DFT results

GaBP2 (P3m1), +0.5% biaxial strain in the (0001) plane by GGA-PBEsol => volume 15.7 A^3/atom
rock-salt VC by r²SCAN => elastic stiffness c44 215.2 GPa, Poisson's ratio from the Hill-averaged bulk and shear moduli 0.209, polycrystalline longitudinal elastic wave velocity v_l 10.40 km s⁻¹, S-wave velocity of the polycrystalline material 6.310 km s⁻¹, θ_D from the mean sound velocity 999.9 K; vs experiment: Poisson's ratio 0.22 (298 K)
ordered Ge0.5Si0.5O2 (C2), +4.5% biaxial strain parallel to (001) by HSE06@PBE => calculated bandgap energy 5.96 eV
CdGeSe2 (P4mm) by LDA => volume 21.5 A^3/atom
Mg2CdZnSe4 (P4/mmm), -1.5% biaxial strain in the (110) plane by GGA-PBEsol => volume 20.0 A^3/atom
ordered Ga0.5Al0.5Sb (P3m1), under uniaxial strain of +1.5% in the [11-20] direction, other dimensions fixed by PBE0@PBE => calculated lowest direct bandgap 1.427 eV
Ga3Al3As5Sb (P3m1) by GGA-PBE => formation energy -0.35 eV/atom
Hf3Mn2Cu9P7 (Amm2) by GGA-PBE => largest local spin magnetic moment μ_spin 3.150 μ_B
Ge3STe2 (P-3m1) by GGA-PBEsol (remark: doubtful: the gap is so narrow that the bands may be inverted) => electron effective mass 0.10 m₀
ordered W0.6Mo0.4 (C2/m) by GGA-PBEsol => density of states N(E) averaged over approximately E_F ± 0.2 eV 0.519 states/eV per atom
hexagonal-diamond Ge (P63/mmc), -1.5% uniaxial deformation along [11-20] by GGA-PBE => lowest ω_opt(Γ) (< 0 if imaginary) 51.10 1/cm
ordered Ba0.5Sr0.5Hf0.5Ti0.5O3 (P42/mmc) by SevenNet-l3i5 (machine-learned potential) => K_0 163 GPa